Computed values

We ran DFT-r2SCAN on In5GaP4Sb2 (space group Cm) ((001) in-plane biaxial strain of +1.6%, no out-of-plane cell relaxation) and found that its mean distance to the nearest neighbour is 2.570 Å, its shortest distance from Ga to its first shell of neighbours is 2.380 Å and its longest distance from Ga to its first shell of neighbours is 2.664 Å.
When ZnPtSn (space group F-43m) is calculated with DFT-PBEsol, the calculated band gap is 0.00 eV.
When TlInCdGeTe4 (space group I222) is calculated with B3LYP+SOC, the calculated smallest direct gap is 0.902 eV.
We ran DFT-HSE06 on Ge3ZrO8 (space group P-42m) and found that its calculated band gap is 3.45 eV.
We ran DFT-PBEsol on NiGe (nickel monogermanide) (space group P2_13) (uniaxially strained by +2% along [111], zero transverse strain) and found that its energy relative to the unstrained cell is 3.175 meV/atom and its uniaxial stress, positive in tension is 3.991 GPa.
We ran PBEsol+DMFT on TaCo2Ni (space group I-4m2) and found that its largest lasting moment of a d shell in the paramagnet is 0.510 μB, its largest instantaneous moment of a d shell is 1.494 μB and its mass enhancement of the quasiparticles is 1.746.
We ran DFT-PBEsol on LaYScAlO6 (space group R3) (ε_[11-20] = -1.5%, uniaxial) and found that its volume is 12.2 Å³/atom.
When C54 RuAl2 is calculated with HISS, the calculated smallest direct gap is 1.910 eV, the shear modulus (Hill average) is 130.4 GPa, the Young's modulus (Hill average) is 320.6 GPa, the Poisson's ratio (Hill average) is 0.230, the longitudinal speed of sound in a polycrystal is 7.630 km/s and the transverse speed of sound in a polycrystal is 4.521 km/s.
We ran PBEsol+DMFT on Co2CuSn4 (space group C2/m) and found that its largest lasting moment of a d shell in the paramagnet is 0.287 μB, its largest instantaneous moment of a d shell is 1.396 μB and its mass enhancement of the quasiparticles is 1.452.
We ran PET-OMAD-S (machine-learned potential) on Mg2NiSe4 (space group Imma) (remark: without LO-TO splitting) and found that its highest zone-center phonon is 321 cm-1.
We ran PET-OMAD-S (machine-learned potential) on In3Al5N7P (space group P3m1) and found that its bulk modulus is 148 GPa.
We ran rev-vdW-DF2 on ordered HfS0.5Se1.5 (space group P3m1) ((0001) in-plane biaxial strain of -3%) and found that its energy relative to the unstrained cell is 20.38 meV/atom and its mean in-plane stress, positive in tension is -4.461 GPa.
When Pb5SnS5Se (space group Pm) (ε_[100] = -2%, uniaxial) is calculated with MS-PBEl, the energy relative to the unstrained cell is 1.511 meV/atom and the uniaxial stress, positive in tension is -0.882 GPa.
When Cs2NaSbO4 (space group I-4) (P = 1 GPa) is calculated with DFT-HSE06, the calculated smallest direct gap is 4.582 eV.
When Ga3Al2P4Sb (space group R3m) is calculated with DFT-r2SCAN, the lattice constant a is 3.955 Å, the lattice constant c is 48.52 Å, the density is 3.857 g/cm³, the mean distance to the nearest neighbour is 2.385 Å, the shortest distance from Ga to its first shell of neighbours is 2.350 Å and the longest distance from Ga to its first shell of neighbours is 2.639 Å.
When MgBeSe2 (space group I-42d) is calculated with MS2 (remark: doubtful: it includes the strain energy of another functional's geometry), the formation energy is -1.10 eV/atom.
We ran DFT-PBEsol on SiO2 (silicon(IV) oxide) (space group P6_322) (ε_[11-20] = -1.6%, uniaxial) and found that its electron effective mass is 0.56 m_e. When SiO2 (amorphous) is measured, the electron mass is 0.5 m_e (film, tunnelling effective mass, thermally grown thin oxide, Fowler-Nordheim tunnelling).
When In7PAs4Sb2 (space group R3m) ((10-10) in-plane biaxial strain of +1.5%) is calculated with HISS, the calculated band gap is 0.00 eV.
We ran DFT-PBEsol on FeCoPd (space group Pnma) and found that its longitudinal speed of sound in a polycrystal is 5.253 km/s, its transverse speed of sound in a polycrystal is 2.397 km/s and its elastic Debye temperature is 348.6 K.
When MoAlGe (space group I4mm) is calculated with DFT-r2SCAN, the volume is 15.0 Å³/atom.
When CS2 (carbon bisulfide) (space group P4_2/mnm) (P = 2 GPa) is calculated with mBJ, the electron effective mass is 1.16 m_e.
When Cd6S2SeTe3 (space group P3m1) is calculated with PET-OMat-S (machine-learned potential) (remark: without LO-TO splitting), the highest zone-center phonon is 264 cm-1.
We ran DFT-PBEsol on Ba3Mg2Cu2Bi4 (space group P-3m1) and found that its calculated band gap is 0.00 eV.
When YFeB (space group P4/nmm) is calculated with MS1 (remark: doubtful), the volume is 15.9 Å³/atom.
When ordered Sn0.6Si0.4 (space group R3m) (ε_[11-20] = +1.6%, uniaxial) is calculated with DFT-r2SCAN, the mean transverse strain is -0.402 %.
We ran DFT-r2SCAN on Sr2W3O8 (space group C2/m) (-3.6% biaxial strain in the (010) plane) (remark: doubtful) and found that its energy relative to the unstrained cell is 34.42 meV/atom.
When V4CoNi3Si4 (space group Pmm2) (at 8 GPa) is calculated with DFT (LDA), the density of states within about 0.4 eV of the Fermi level is 0.633 states/eV per atom.
When Ta2MoCoIr2Si3 (space group Amm2) is calculated with r2SCAN-L (remark: doubtful: it includes the strain energy of another functional's geometry), the formation energy is -0.54 eV/atom.
When Ba3Al2O6 (space group I4/mmm) is calculated with MACE-MPA-0 (machine-learned potential), the bulk modulus is 99 GPa.
When GeTiO3 (space group P4mm) (at 8 GPa) is calculated with DFT-PBEsol, the volume is 11.3 Å³/atom.
We ran DFT-PBEsol on BaTiP2 (space group Cmcm) and found that its volume is 23.1 Å³/atom.
When ordered MnAl0.5Ga0.5 (space group P4/mmm) is calculated with SevenNet-0 (machine-learned potential), the lowest optical phonon at the zone centre (negative if imaginary) is 99.23 cm⁻¹.